Simulation summary

According to DFT (LDA), TaTi(100) [#129] (film 11.4 angstroms in thickness) has an electronic density of states near the Fermi level (within about 0.2 eV) of 1.599 states/eV per atom.

According to hybrid DFT (HSE06), the (100) surface of Sr2Mn3As2O2 [I4/mmm] (7.8 Å film) has an electronic density of states near the Fermi level (within about 0.2 eV) of 0.217 states/eV per atom, a degree of spin polarisation around EF of 25.52 % and a largest atomic spin magnetic moment of 4.126 μ_B.

According to MS1, Pd2Pt5Fe5(100) [#12] (film 6.0 angstroms in thickness) has an electronic density of states near the Fermi level (within about 0.2 eV) of 0.724 states/eV per atom, a degree of spin polarisation around EF of -21.51 % and a largest atomic spin magnetic moment of 3.247 μ_B.

At the DFT (r2SCAN) level, Sn3Pd2Ca3(010) [#12] (film 9.2 angstroms in thickness) shows an electronic density of states near the Fermi level (within about 0.2 eV) of 0.522 states/eV per atom.

At the HSE06+D3(BJ) level, a 2D sheet of Bi3Te4 [#166] (number of layers: 1) shows an electronic density of states near the Fermi level (within about 0.2 eV) of 0.439 states/eV per atom.

At the rev-vdW-DF2 level, Sn3Nb4(101) [#139] (film 10.6 angstroms in thickness) shows an electronic density of states near the Fermi level (within about 0.2 eV) of 0.757 states/eV per atom.

According to DFT (r2SCAN), the (11-20) surface of AgInSn [R3m] (6.7 Å film) (remark: doubtful) has an electronic density of states near the Fermi level (within about 0.2 eV) of 0.245 states/eV per atom.

According to HSEsol, GaCo4Se8(001) [#216] (film 5.0 angstroms in thickness) has an electronic density of states near the Fermi level (within about 0.2 eV) of 0.386 states/eV per atom.

According to SCAN+rVV10, the (100) surface of MgAgCu2 [I4/mmm] (9.6 Å film) has an electronic density of states near the Fermi level (within about 0.2 eV) of 0.410 states/eV per atom.

According to SG4, the (100) surface of TiPt7 [I4/mmm] (5.8 Å film) has an electronic density of states near the Fermi level (within about 0.2 eV) of 1.084 states/eV per atom.

According to hybrid DFT (HSE06), CuFe4Hf5(101) [#123] (film 9.1 angstroms in thickness) has an electronic density of states near the Fermi level (within about 0.2 eV) of 0.418 states/eV per atom.

At the HISS level, Al4CoSc2Ge2(100) [#139] (film 6.0 angstroms in thickness) shows an electronic density of states near the Fermi level (within about 0.2 eV) of 0.331 states/eV per atom.

At the DFT (LDA) level, SnSc3(111) [#221] (film 7.7 angstroms in thickness) shows an electronic density of states near the Fermi level (within about 0.2 eV) of 1.766 states/eV per atom.

At the DFT (r2SCAN) level, TiNaCs2F6 [#225] (remark: doubtful: the run may have ended in a false, metastable or unconverged electronic or spin state) shows an electronic density of states near the Fermi level (within about 0.2 eV) of 0.826 states/eV per atom and a degree of spin polarisation around EF of 100 %.

At the HSE03 level, AuNi2PtSc4(10-10) [#166] (film 6.6 angstroms in thickness) shows an electronic density of states near the Fermi level (within about 0.2 eV) of 0.593 states/eV per atom.

According to HISS, Ga3PtLa(100) [#107] (film 4.3 angstroms in thickness) has an electronic density of states near the Fermi level (within about 0.2 eV) of 0.669 states/eV per atom.

According to r2SCAN+SOC, PtMg2Sr(11-20) [#160] (film 13.8 angstroms in thickness) (remark: doubtful) has an electronic density of states near the Fermi level (within about 0.2 eV) of 0.527 states/eV per atom.

At the MVS level, a (10-10)-oriented film of Ga2InNi2 (roughly 11 angstroms thick, using the ordered phase's crystallographic axes) shows an electronic density of states near the Fermi level (within about 0.2 eV) of 0.433 states/eV per atom.

At the DFT-PBEsol level, Bi2InTi5(100) [#140] (film 10.6 angstroms in thickness) shows an electronic density of states near the Fermi level (within about 0.2 eV) of 1.154 states/eV per atom.

At the WC level, the (11-20) surface of Y3Sc2 [R-3m] (6.8 Å film) shows an electronic density of states near the Fermi level (within about 0.2 eV) of 2.204 states/eV per atom.

According to DFT (r2SCAN), CrB-type VB [Cmcm] has an electronic density of states near the Fermi level (within about 0.2 eV) of 0.281 states/eV per atom and a mean Fermi velocity ⟨vF⟩ of 4.147 10⁵ m/s.

According to HSE12s, Ti6CSb2 [#225] has an electronic density of states near the Fermi level (within about 0.2 eV) of 0.776 states/eV per atom.

According to hybrid DFT (HSE06), the (001) surface of Ba5As2 [C2/c] (12.9 Å film) has an electronic density of states near the Fermi level (within about 0.2 eV) of 0.601 states/eV per atom.

According to r2SCAN+rVV10, InY4Se3(100) [#139] (film 14.5 angstroms in thickness) has an electronic density of states near the Fermi level (within about 0.2 eV) of 0.289 states/eV per atom.